We ran r2SCAN+rVV10 on polar orthorhombic (Pca21) Hf0.5Zr0.5O2 with Ca on 3.12% of the cation sites and W on 3.12% of the cation sites (stress-free, one quasi-random Hf15Zr15CaWO64 cell, uniform polarization reversal through the tetragonal structure) (remark: this method missed its lab check; real films switch at far lower fields) and found that its intrinsic coercive field from the maximum slope of the switching path, forward is 11.1 MV/cm and its intrinsic coercive field from the maximum slope of the switching path, backward is 11.3 MV/cm. We ran r2SCAN molecular dynamics on the recoil ejection of Cl from the surface of aminated monoclinic HfO2(001), with 3.8 bridging NH2 and 3.8 bridging OH per nm², then modified (added HCl: 5.7 per nm²) (kick along the outward normal to the Cl atom, which has no covalent bonds to the surface and lies 0.08 Å below the highest atom, 1.06 nm² cell at 0 K) (remark: not checked against measurements) and found that its estimated residual outward kinetic energy of Cl after escape, for a recoil energy of 7.684 eV is 1.26 eV. We ran DFT (LDA) on a bilayer of GaSe-type GaInS2 (S-Ga-In-S from the bottom) on HfSe2 sliding from AbC AccA to AbC BaaB stacking (stacking order: bottom → top, anions: uppercase, in-plane lattices: strained to match) (remark: not checked against measurements) and found that its a-axis lattice constant is 3.667 Å, its change in the electrostatic potential step (top vacuum minus bottom vacuum) is -108.6 mV, its magnitude of ΔP_2D/2 on switching (out-of-plane dipole per unit area) is 0.481 pC/m, its sliding barrier per unit cell out of AbC AccA stacking is 24.34 meV per unit cell, its ΔE_slide/A out of AbC AccA stacking is 2.090 meV Å⁻² and its sliding barrier out of AbC BaaB stacking is 6.86 meV per unit cell. We ran rev-vdW-DF2 on an ordered monolayer of the carboxylic acid C13H26O2 (R-COOH → RCOO* + H*, R = dodecyl, H* on a surface anion) on Al₂O₃(1-102) (α phase, clean surface) (remark: this kind of calculation missed its lab check) and found that its surface density that minimises the energy per molecule, of the two values 2.74 and 4.11 is 4.11 molecules/nm². When a free-standing (001) slab of polar orthorhombic (Pca21) Hf₀.₅Zr₀.₅O₂ with 6 cation layers (polar c axis, alternating Hf and Zr planes, 1 HF adsorbed on each surface per 26 Å² cell, surfaces labeled by the as-cut polarization) is calculated with one-shot HSE06 on r2SCAN+rVV10 orbitals and geometries (remark: not checked against measurements; the film left that phase as it relaxed, and what it became depends on the search; sensitive to the arrangement of H; the k-mesh can miss a band edge), the electron affinity χ of the positively poled surface is 2.49 eV and the E_vac − E_CBM at the negative polar face is 2.86 eV. When an isolated Sn atom dissolved interstitially in a-C:H (H atomic fraction 36%) (average of the lowest-energy sites of the cells) is calculated with HSE06 on r2SCAN geometries (remark: not checked against measurements; the glass is a bond-switching model; charge or spin leaves the guest in some cells; inside a band), the (+2/+1) level relative to the valence band maximum is -0.86 eV. When manganese on Co sites in the B20 CoSi(001) / Ti-terminated TiN(111) coincidence interface (1.15 nm² of interface per solute atom, surface cell ratio 6:15, relative rotation 0°, residual TiN strain 1.5% / -2.4%) is calculated with RPBE (remark: the same calculation in r2SCAN missed its lab check; an idealized interface, with no sites tried inside the TiN; the interface was relaxed in a higher electronic state; the conductor would break within itself first), the change in ideal work of separation per segregant atom, Rice-Wang thermodynamic model, segregant on the TiN fracture surface (negative if embrittling) is 1.79 eV. We ran DFT-r2SCAN on SiGe (space group F-43m) doped with 3.7×10²⁰ cm⁻³ S occupying 1.56% of the Si sublattice (ordered alloy phase, neutral dopant superlattice, r2SCAN cell parameters of the undoped host, -43m symmetry at the dopant, SOC excluded) (remark: not checked against measurements; another form is close in energy, and other methods may prefer it; its carriers are neither clearly free nor bound; the conduction band edge is ill-defined) and found that its energy shift on doping of the lowest component of the split conduction band minimum is -0.225 eV, its spectral weight of the lowest sublevel of the split CBM is 33 %, its change in energy on doping of the second-lowest level arising from the conduction band edge splitting is 0.028 eV, its spectral weight (split conduction band edge, 2nd-lowest level) is 40 %, its ΔE on doping (3rd-lowest sublevel of the split CB edge) is 0.146 eV and its w_3 of the split conduction band minimum is 25 %.